DFT results

Formula  Symmetry  Case  lab value  Method  Result
ReAlSi  I4mm  -  -  r2SCAN+rVV10  ρ 9.97 g/cc; cohesive energy E_c 6.03 eV atom⁻¹
SrPbO2  P2_1/m  -  -  G0W0 with spin-orbit coupling  computed band-gap energy 3.55 eV
LiAsTe2  R-3m  -  -  r2SCAN+rVV10  enthalpy of formation -0.39 eV atom⁻¹
GeClF  P2_1/c  -  -  r2SCAN+rVV10  computed band-gap energy 3.94 eV
Sc2AlSi2  P4/mbm  -  -  r2SCAN+rVV10  ρ 3.34 g/cc; formation energy with respect to competing phases -26 meV per atom; cohesive energy E_c 5.12 eV atom⁻¹; DOS at E_F 0.31 per eV per atom
LuSeBr  Pmmn  -  -  r2SCAN+D4  ρ 6.24 g/cc; formation energy with respect to competing phases -2 meV per atom
K2CuNbS4  C2  -  -  r²SCAN  ρ 2.85 g/cc; formation energy with respect to competing phases -3 meV per atom; cohesive energy E_c 4.22 eV atom⁻¹
IO3  R-3  -  -  HSE  computed minimum direct energy gap 2.16 eV
CuAsCl  P-3m1  -  -  r²SCAN  ρ 4.49 g/cc; formation energy with respect to competing phases -43 meV per atom; cohesive energy E_c 3.14 eV atom⁻¹
Na4LiMg2AlF12  P-1  -  -  r2SCAN, of the electrons alone, at long wavelengths  RI 1.378; birefringence δ 0.002
WSb2O6  Pc  gap: HSE06, wavelength: 1310, thickness: 500  -  r2SCAN with independent particles and HSE06's gap, at 1310 nm  real part of the refractive index at 1310 nm (provided the direct gap exceeds the photon energy) 2.32; refractive-index anisotropy Δn at 1310 nm (when below the direct energy gap) 0.154
YPdSi3  I4mm  -  -  r²SCAN  ρ 5.39 g/cc; formation energy with respect to competing phases 106 meV per atom; cohesive energy E_c 5.05 eV atom⁻¹; DOS at E_F 0.30 per eV per atom
Ba2FeNbO6  P4/mmm  -  -  r2SCAN, averaged at 300 K  direction-averaged hole mass 1.09 m_0
Y2IClO6  P1  element: I  -  a learned potential, harmonic, on a structure that the potential relaxed and DFT didn't  lowest Γ-point optical phonon frequency from a machine-learned potential (negative if imaginary) 12 cm^-1; ML-potential frequency of the top Gamma-point phonon excluding the LO shift 814 cm^-1; lowest cell-doubling zone-boundary phonon frequency (MLIP, imaginary modes shown as negative) 23 cm^-1; wavenumber of the largest imaginary mode from a machine-learned force field (written as negative, 0 if absent) 0 cm^-1; upper limit of the phonon spectrum predicted by an ML potential 849 cm^-1; mean phonon frequency ⟨ω⟩ (MLIP) 362 cm^-1
UO2(SO4)  P4_122  -  UO2(SO4) (β, P21/c): formation enthalpy = -1845.6 kJ/mol (298.15 K, solution calorimetry)  r²SCAN  enthalpy of formation -2.32 eV atom⁻¹
La3Si2As2  R-3m  -  -  GGA-PBEsol  average linear CTE at 300 K from full quasi-harmonic PBEsol calculations 11.4 ×10⁻⁶ K⁻¹; magnitude ratio of negative to positive mode contributions to the CTE at 300 K (PBEsol) 0.0 %; PBEsol thermal expansion mismatch with 8 × 10⁻⁶/K (average linear coefficient from 300 to 1000 K) 3.3 ×10⁻⁶ K⁻¹
BaSr2Sb2  P-3m1  -  -  r2SCAN+rVV10  ρ 4.39 g/cc; formation energy with respect to competing phases 7 meV per atom; cohesive energy E_c 3.60 eV atom⁻¹
ZrO2  Pbcm  -  ZrO2 (baddeleyite, P21/c): size of the birefringence = 0.07 (greatest minus least index); ZrO2 (phase not stated): refractive index = 2.19  r2SCAN, of the electrons alone, at long wavelengths  RI 2.284; birefringence δ 0.152
Sr3Tl2Ge  Cmcm  -  -  r2SCAN+rVV10  enthalpy of formation -0.57 eV atom⁻¹
PaTc2Sb  Fm-3m  -  -  r²SCAN  ρ 12.17 g/cc; cohesive energy E_c 5.60 eV atom⁻¹; DOS at E_F 0.15 per eV per atom
Cs2NaLaBr6  I4/m  -  -  r²SCAN  ion-clamped dielectric constant 2.93
Ca7Mg5Te4O24  R3  -  -  HSE  computed band-gap energy 5.02 eV
Si5H3Cl  P3  temperature: 300, doping: 20  -  a constant relaxation time in r2SCAN  n-type Seebeck coefficient S (CRTA, n = 10²⁰ cm⁻³, T = 300 K) -212 uV/K; CRTA Seebeck coefficient α at a p-type carrier density of 10²⁰ cm⁻³ and 300 K 165 uV/K
NaMo6Se6S2  R-3  -  -  r2SCAN, from the Fermi surface  mean free-carrier plasma frequency ω_pl 1.08 eV